α-quartz SiO<sub>2</sub>(0001) with 9.7 geminal silanols per nm², band of the O-H stretch of hydrogen-bonded OH bonded to Si (the lower in wavenumber of 2 such; 4 modes per cell) at the reacting site before the step O-H* + HfCl4 → O-HfCl3* + HCl, lateral cell size 1.4 nm²
functional: r²SCAN+rVV10
remark: such values missed their lab check in r2SCAN+rVV10
lowest harmonic normal-mode frequency within the band: 3418 cm-1
harmonic wave number of the uppermost mode in the band: 3445 cm-1

amorphous Ga<sub>2</sub>O<sub>3</sub> (a-Ga<sub>2</sub>O<sub>3</sub>), Ga atom (bonded to 4 O; 3.60 Å from the defect) at an O vacancy (charge +2; the missing O was bonded to 3 Ga; nearest metals Ga at 1.8 Å, Ga at 2.5 Å, Ga at 2.5 Å, Ga at 2.5 Å and Ga at 3.1 Å)
functional: r²SCAN
remark: not checked against measurements; a learned potential made the glass; includes a lasting rearrangement of the glass; without the cell's charged background, about 0.2 eV higher per unit of positive charge; with the core hole its sign may differ
initial-state Ga 1s core-level shift (CLS) from the mean Ga binding energy in the defect-free film: 0.21 eV
initial-state Ga 1s core-level binding energy shift relative to the same atom in the defect-free structure: 0.13 eV

gaseous Zr(C8H13O3)4 (C8H13O3 has SMILES CC([O-])=CC(=O)OC(C)(C)C), from the I41/a crystal, 2 f.u. per primitive cell
functional: rev-vdW-DF2
harmonic frequency of the softest vibrational mode: 9 cm-1

reaction SiH3Cl* → SiH3* + Cl* on Si-terminated MnP-type RhSi(011) (axes b < a < c) precovered with 4.4 CH2CHCH2 per nm², simulation cell of 1.58 nm² in the surface plane
functional: harmonic transition-state theory on rev-vdW-DF2
remark: this method missed its lab check on clean surfaces' barriers; an adsorbed state may be short-lived; the layer rearranges into a higher form than its reference, and a lower one may exist; the path may rise further; only an estimate, as no saddle converged
200 °C forward rate constant, log10(k/s⁻¹): -2.1
300 °C forward rate constant, log10(k/s⁻¹): 0.3
400 °C forward rate constant, log10(k/s⁻¹): 1.9

non-crystalline ZnSnO<sub>3</sub>, reaction Zn-O + H2 → Zn-H + H-O of one molecule with one Zn-O bond, one scissile bond (2 Å, chosen for a low TS), attacked Zn center bound to 4 O, leaving-group O to 1 Zn and 2 Sn at 102° and 117° to the scissile bond
functional: PBE0-D3(BJ) on r²SCAN+rVV10 geometries
remark: a learned potential made the glass
calculated band gap at Γ of the host cell before the molecule is added: 3.13 eV
calculated supercell band gap at Γ with the unreacted molecule nearby: 3.23 eV

bare monoclinic HfO2(-111), surface O atom (bonded to 2 Hf, and to Si of the adsorbate; 0.1 Å above the adsorbate-free surface's top heavy atom) beside the adsorbed product of the step SiH2(NEt2)2 → SiH2(NEt2)* + NEt2*, coverage 0.76 per nm²
functional: r²SCAN+rVV10
remark: the product may have lower forms
shortest O-Hf bond distance: 2.12 Å
longest O–Hf bond: 2.26 Å
O–Si(ads) bond length: 1.62 Å

TiAl3 (space group I4/mmm), Br trapped at a vacancy of Al, the lowest of the inequivalent Al sites
functional: r²SCAN
remark: not checked against measurements
log10 of the vacancy concentration per host atom required to trap 50% of the Br at 100 °C: -70.0
log10 of the vacancy concentration per host atom required to trap 50% of the Br at 400 °C: -38.6
log10 of the vacancy concentration per host atom required to trap 50% of the Br at 800 °C: -24.1

Sn-substituted 2H-WS<sub>2</sub> (P63/mmc, 4.17% of W replaced, N_Sn = 7.7×10²⁰ cm⁻³), bulk layered material, ordered neutral dopants, lattice constants fixed at pristine r2SCAN+rVV10 values, SOC neglected
functional: HSE06 on r²SCAN+rVV10 geometries
remark: not checked against measurements; its carriers are neither clearly free nor bound; the valence band edge is ill-defined
dopant-induced energy shift of the lowest-lying state split from the valence-band edge: -0.514 eV
spectral weight carried by the lowest component of the split valence band maximum: 15 %
dopant-induced energy shift of the second-lowest-lying state split from the valence-band edge: -0.012 eV
spectral weight of the second-lowest VBM-derived level: 75 %

elementary step AlCl3* → AlCl2* + Cl* on Al3Ta(110) (Al termination) with CH3 pre-adsorbed at 8.6 per nm², supercell area of 1.4 nm²
functional: harmonic transition-state theory on r²SCAN+rVV10//rev-vdW-DF2
remark: the same calculation in rev-vdW-DF2 missed its lab check on clean surfaces' barriers; an adsorbed state may be short-lived; the layer has a lower arrangement that the search missed; no saddle was found on the path; may be too fast, as any rise to the separated fragments isn't counted
200 °C forward rate constant, log10(k/s⁻¹): -5.1
300 °C forward rate constant, log10(k/s⁻¹): -2.1
400 °C forward rate constant, log10(k/s⁻¹): 0.0

Sn–O bond-breaking reaction of H<sub>3</sub>PO<sub>4</sub> with the Sn(OH)<sub>3</sub>-OSn(OH)<sub>2</sub>CH<sub>3</sub> cluster (Sn-oxo photoresist model) in water, 3 added explicit waters, c(etchant) = 1 mol/L, via initial addition of the new group to the metal
functional: LC-ωPBE-D3(BJ)/SMD//B3LYP-D4
remark: this method missed its lab check; the change with temperature is unreliable; rough, as its top isn't a saddle; the metal has fewer neighbors than in many solids, so may react far more easily than its film; the metal may hold too few waters; ωB97M-V's barriers on metals are below measured ones; forms with a further bridge, which can be much lower, were left out
decadic logarithm of the Eyring–Polanyi rate per bond in s⁻¹ at 80 °C with etchant at 1 mol dm⁻³: 6.4
decadic logarithm of the Eyring–Polanyi rate per bond in s⁻¹ at 160 °C with etchant at 1 mol dm⁻³: 7.5

perovskite BaZrO<sub>3</sub> with 6 Zr replaced by Hf in a supercell of 8 formula units, one quasi-random cell, stress-free, space group Pmma, pseudocubic axes a ≤ b ≤ c
functional: LDA
remark: the same calculation in PBEsol on the r2SCAN+rVV10 structure missed its lab check; its symmetry isn't settled
optical dielectric constant ε<sub>opt</sub> (E ∥ a): 4.78
optical dielectric constant along the b axis: 4.78
optical-frequency dielectric constant for E ∥ c: 4.82

In-Ga-Zn oxide (amorphous, 3:1:1 metal atomic ratio), H atom (neighbours Zn at 1.64 Å (which has 4 O), In at 2.22 Å (5 O), In at 2.25 Å (5 O); nearest O at 2.40 and 2.48 Å) at an O vacancy with one H 2.9 Å away (charge -1; as H on metal; the missing O was bonded to 2 In, 1 Ga and 1 Zn; the metals nearest to the vacant site are Ga at 1.4 Å, In at 2.0 Å, In at 2.2 Å, Zn at 2.4 Å and Ga at 3.2 Å)
functional: r²SCAN
remark: such values missed their lab check, which had only other elements; a learned potential made the glass; the structure isn't a minimum in HSE06; it may ionize in a larger cell; metals trap two of the electrons, and in HSE06 such forms are almost never as stable as charge +1
NQCC C_Q for ²H: 0.053 MHz
asymmetry parameter η of the electric field gradient tensor: 0.39

amorphous InGaO_x (In/Ga = 2/1), O atom (bonded to 2 In and 1 Ga at 1.82 to 2.22 Å), defect-free, melt-quenched sample 4
functional: HSE06 on r²SCAN geometries
remark: such values missed their lab check; a learned potential made the glass; the sign means little, as η is near 1
¹⁷O quadrupolar coupling constant C_Q: -6.26 MHz

BN (space group F-43m), Mg on B's site next to a vacancy of B, charge -1, spin 1/2, about C1 symmetry, nucleus: N with 3 B at 1.48 to 1.51 Å, 2.8 Å from the atom with the most spin
functional: HSE
remark: the ground state is unsure
principal component of A(¹⁴N) with the smallest absolute value: 12.8 MHz
principal component of A(¹⁴N) with the second-largest magnitude: 12.8 MHz
largest-magnitude principal value of the ¹⁴N hyperfine tensor: 42.7 MHz
core-polarization correction to the ¹⁴N Fermi-contact hyperfine coupling: -9.58 MHz

the reaction H2* + I* → HI* + H* on Mo/Si-terminated tetragonal MoSi2(110)
functional: optB88-vdW//rev-vdW-DF2
remark: the same calculation in rev-vdW-DF2 missed its lab check
E<sub>act</sub> vs. separately adsorbed reactants: 1.35 eV

single adatom of Bi at a step of type A (square microfacet) on Ru(0001)
functional: transition-state theory on RPBE with PBEsol's prefactor
remark: the same calculation in r2SCAN+rVV10 missed its lab check on barriers; only a scale, as the barrier is under 3 kT
terrace hopping rate per path at 250 °C: 7e+10 s⁻¹
terrace hopping rate per path at 400 °C: 1.3e+11 s⁻¹